We ran r2SCAN, with independent particles on rhombohedral La2AsCl2 (R-3m, No. 166) and found that its imaginary part of the film's refractive index at 193 nm is 1.24 and its film RI at 193 nm is 2.04.
We ran r2SCAN+rVV10 on rhombohedral ordered NaSn0.5Ge0.5I1.5Br1.5 (R3, No. 146) and found that its formation energy is -0.9 eV per atom.
We ran r2SCAN on monoclinic AgGa2Si2As5 (Cc, No. 9) and found that its lattice contribution to the thermal conductivity along a at room temperature (Boltzmann transport, r2SCAN functional) is 7.99 W/m-K, its lattice thermal conductivity along the b axis at room temperature (BTE, r2SCAN) is 7.29 W/m-K, its c-axis phonon thermal conductivity κph at room temperature (Boltzmann transport equation, r²SCAN meta-GGA) is 8.34 W/m-K, its phonon mean free path at 50% cumulative lattice thermal conductivity at room temperature (BTE, r2SCAN) is 233.7 nm, its isotopically pure average lattice thermal conductivity at room temperature (r2SCAN, BTE) is 8.13 W/m-K and its four-phonon scattering fraction for heat-carrying modes at room temperature from the Boltzmann transport equation with r2SCAN is 9.6 %.
When AcHg2 (Imma) is calculated with linear response in r2SCAN, the electron-phonon coupling constant λ (r2SCAN) is 1.10.